compound, case, theory, remark, "defect-induced O 1s BE shift in the initial-state approximation (one atom, 1.2 Å from the defect center) [eV]", "defect-induced O 1s BE shift in the initial-state approximation (one atom, 1.3 Å from the defect center) [eV]", "defect-induced Ga 2p BE shift in the initial-state approximation (one atom, 2.6 Å from the defect center) [eV]", "defect-induced Zn 2p BE shift in the initial-state approximation (one atom, 2.8 Å from the defect center) [eV]", "change in O 1s binding energy on introducing the defect (initial-state model, single atom, lower in value of 2 kinds of site 2.9 Å from the defect centre) [eV]", defect-induced O 1s XPS binding energy shift in the initial-state approximation for the one atom of the higher-valued of 2 types located 2.9 Å from the center of the defect [eV]
SiO₂ on InGaZnO₄ (both amorphous), "O vacancy with added N (charge +5; 2.1 Å into the amorphous InGaZnO4 from the interface; nearest its centre are N at 0.0 Å, O at 1.2 Å and O at 1.3 Å) in a stack", PBEsol on HSE06 geometries, atoms' shifts narrowly missed their lab check; one small model of the interface; includes a wider rearrangement of the stack; an unsure alignment; atoms move off their sites; the passivant doesn't stay bonded at the defect, 3.69, 3.68, 1.39, 0.58, 0.09, 0.43